First-principles data

Calculations on the Ca–Sn complex (Ca_Hf–Sn_Hf) in m-hafnium oxide (charge -1, spin 1/2, about C1 symmetry, nucleus: Ca with 7 O at 2.19 to 2.44 Å, part of the defect, 2.44 Å from the atom with the most spin) with DD-PBE0 on HSE06 geometries (remark: this charge is never the stable one; the isotropic part lacks core polarization) yield an a_iso for calcium-43 of -6.10 MHz and an anisotropic ⁴³Ca hyperfine constant b (A∥ = a + 2b) of -1.51 MHz.

With r2SCAN, we obtain for interstitial Nb in amorphous Ru72B28 (atom relaxed after insertion at the largest voids, unweighted mean over sites) (remark: a learned potential made the glass) a Nb Bader charge in the transition state for the lowest-barrier migration hop of 1.37 e, a volume of the Bader basin of Nb at the easiest hop's saddle of 11.8 Å^3, a Nb magnetic moment at the saddle point of the easiest hop of 0 μ_B and a nearest-neighbour distance of Nb at the saddle point of the lowest-barrier hop of 2.35 angstrom.

With r2SCAN, we obtain for bulk AlAs (F-43m) in which 3.12% of the aluminum sites are occupied by zinc (impurity density 6.8×10²⁰ cm⁻³) (periodically repeated neutral dopants, lattice constants fixed at the undoped r2SCAN values, no SOC) (remark: the same calculation in HSE06 missed its lab check) an optical m* for p-type carriers of 0.555 m₀ and an ωp (unscreened) of 1.30 eV.

With DD-r2SCAN, we obtain for the S–Te complex (S_Si–Te_Si) in silicon (Si) (ground-state configuration in each charge state) a relaxation volume ΔV_rel of the +2 charge state, Fermi energy at the valence band edge of 13.5 Å^3, a relaxation volume of the defect with charge +2, electron chemical potential at the CBM of 8.0 Å^3, a slope of defect formation energy vs. (001) biaxial tensile strain, charge state +2, Fermi level at VBM of -105 meV/%, a dE_f/dε for uniaxial stress ∥ [110] (ε > 0 in tension, q = +2, EF = E_VBM, min. over orientations) of -101 meV/% and a max. dE_f/dε over orientations (uniaxial stress ∥ [110], tensile ε > 0, q = +2, EF = E_VBM) of 3 meV/%.

With DD-PBE0 on HSE06 geometries, we obtain for Y on La's site in hexagonal La2O3 (space group P-3m1) (charge -1, spin 1/2, about Cs symmetry, nucleus: La with 7 O at 2.30 to 2.76 Å, 6.74 Å from the atom with the most spin) (remark: the defect's images may have set the spin's place) a net unpaired spin inside the atomic Voronoi polyhedron of 0.005 electrons.

Calculations on the reaction [La(H2O)9]³⁺ + SO4²⁻ ⇌ [La(SO4)(H2O)8]⁺ + H2O in aqueous solution (ligand, in any protonation state: sulfate) with ωB97M-V/C-PCM//B3LYP-D4 with no outer waters (remark: the same calculation in ωB97M-V/SMD missed its lab check) yield a log K for binding at 25 °C of 16.8.

Calculations on an O atom (bonded to 1 In and 2 Ga at 1.86 to 2.08 Å) in non-crystalline In-Ga oxide of metal composition In:Ga = 1:2 (pristine structure from quench run 5) with r2SCAN (remark: such values missed their lab check; a learned potential made the glass) yield a ¹⁷O quadrupolar coupling constant C_Q of 3.68 MHz and an electric-field-gradient (EFG) asymmetry η of 0.72.

Calculations on a Ga atom (with a share of the trapped electrons; neighbours O at 1.91, 1.93 and 1.95 Å; nearest metal Ga at 2.45 Å; 1.14 Å from the defect) at an O vacancy with one H 2.5 Å away (charge -1; as H on metal; the missing O was bonded to 3 Ga; the metals nearest to the vacant site are Ga at 1.1 Å, Ga at 1.6 Å, Ga at 2.5 Å, Ga at 3.1 Å and Ga at 3.4 Å) in amorphous Ga2O3 (a-Ga2O3) with LAK ΔSCF on r2SCAN geometries (remark: not checked against measurements; a learned potential made the glass; metals trap two of the electrons; without the cell's charged background, about 0.2 eV higher per unit of positive charge) yield a Ga 2p core-level binding energy shift relative to the Ga average in the defect-free film of -0.08 eV.